Ni2SnTe3 in P21 by r2SCAN => modulus of rigidity (G) 44 GPa, Young's modulus of elasticity 111 GPa